DFT results

Task: estimate the DFT-PBEsol result for a neutral Sc-on-Zr antisite (Sc<sub>Zr</sub>) in ScZrS (P4/nmm) (24-site supercell).
Answer: mean density of states in a window of roughly ±0.4 eV centred on E<sub>F</sub> 0.762 states/eV per atom

Task: estimate the DFT-PBEsol result for TaCrMo<sub>4</sub>C<sub>4</sub> (P2/m).
Answer: mean density of states in a window of roughly ±0.4 eV centred on E<sub>F</sub> 0.623 states/eV per atom, degree of spin polarisation around E<sub>F</sub> 13.59 %, Voigt–Reuss–Hill shear modulus 123.9 GPa, Young's modulus (Voigt–Reuss–Hill average) 325.9 GPa, highest phonon frequency at q = 0 for the cell used in the calculation 743.5 cm-1 and maximum site-projected spin moment 1.126 Bohr magnetons

Q: What does DFT-PBEsol give for Nb on the vanadium site (Nb<sub>V</sub>) (site 2 of 3) in V<sub>5</sub>Pd (C2/m) (substitution level 1/20)?
A: The mean density of states in a window of roughly ±0.4 eV centred on E<sub>F</sub> is 1.043 states/eV per atom.

Q: What does DFT (LDA) give for a neutral Al-site vacancy (V<sub>Al</sub>) (site 1 of 3) in Sr<sub>2</sub>Pt<sub>3</sub>PdAl<sub>4</sub> (P-4m2) (30-site supercell)?
A: The mean density of states in a window of roughly ±0.4 eV centred on E<sub>F</sub> is 0.469 states/eV per atom.